First-principles data

MVS gives 2H-WS2 in P63/mmc (+1.2% shear strain between [11-20] and [1-100]) (remark: doubtful) an electron effective mass m* of 0.55 m₀.

HSE06 gives a nanosheet of NbSe2Cl2 (+2% in-plane uniaxial strain perpendicular to the shortest lattice vector) an electron effective mass m* of 1.49 m₀.

r2SCAN+D3(BJ) predicts that CCl2F2 in Fdd2 (at 1 GPa) has an electron effective mass m* of 2.31 m₀.

r2SCAN gives Ag3P11 in Cm (-4.5% biaxial strain in the (001) plane, other dimensions held) an electron effective mass m* of 0.44 m₀.

SCAN+rVV10 predicts that CTe2 in Pbcn (remark: doubtful) has an electron effective mass m* of 0.71 m₀.

HSE06+D3 predicts that C4H8N2O2S in P-1 (remark: doubtful) has an electron effective mass m* of 3.07 m₀.

HSE06 gives CsScH2P2O8 in P21/c (uniaxially strained by +1.5% along [100]) (remark: doubtful) an electron effective mass m* of 8.01 m₀.

LDA predicts that HfS3 in Cmcm has an electron effective mass m* of 0.58 m₀.

HSEsol predicts that monoclinic CdSiO3 (uniaxially strained by -2% along [010]) has an electron effective mass m* of 0.38 m₀.

r2SCAN gives AgPbSeF in P4/nmm an electron effective mass m* of 0.71 m₀.

PBEsol gives H3GaNF3 in Aem2 (ε_biax = +0.75% in the (010) plane) an electron effective mass m* of 0.54 m₀.

rMS-RPBEl predicts that CaAgTeCl in R-3m has an electron effective mass m* of 0.30 m₀.

TASK predicts that Na2LiSbS4 in I-4 (remark: doubtful) has an electron effective mass m* of 1.08 m₀.

SCAN predicts that RbTaBr6 in R-3m (in the unit cell of RbTaCl6) has an electron effective mass m* of 1.20 m₀.

r2SCAN predicts that Al4CN2Se in I-42m has an electron effective mass m* of 0.24 m₀.

PBEsol gives Rb2ZnGeSe4 in P4/nbm an electron effective mass m* of 0.54 m₀.

r2SCAN gives Mg2Cd3S3Se2 in R3m an electron effective mass m* of 0.19 m₀.

HSE06 gives NaAg3HfTe4 in P-43m (uniaxially strained by +1.6% along [001]) an electron effective mass m* of 0.88 m₀.

r2SCAN predicts that Na2ScInCl6 in R3 (remark: doubtful) has an electron effective mass m* of 5.54 m₀.

r2SCAN+rVV10 gives PdS6Br2 in P-1 (remark: doubtful) an electron effective mass m* of 1.23 m₀.

HISS predicts that YInPt2O7 in Imma has an electron effective mass m* of 1.45 m₀.

r2SCAN+D3(BJ) gives CsMg3CdSb3 in Pmm2 an electron effective mass m* of 0.24 m₀.

r2SCAN predicts that Rb2PbF2I4 in I4/mmm (in the unit cell of Cs2PbF2I4) has an electron effective mass m* of 0.45 m₀.

HSE06 gives Rb6GaBAs4 in C2 (in the unit cell of Cs6GaBAs4) an electron effective mass m* of 0.34 m₀.